First-principles data

We ran r2SCAN on Zn diffusing by the vacancy mechanism in hexagonal V2AlC (vanadium aluminum carbide) (P6_3/mmc) (substitutional on the Al site, paired with V_Al) and found that its magnetic moment of Zn at the transition state is 0 Bohr magnetons, its saddle-point relaxation volume is 0.9 Å³, its shortest Zn-V interatomic distance at the saddle point is 2.71 angstrom and its shortest Zn-Al interatomic distance at the saddle point is 2.79 angstrom.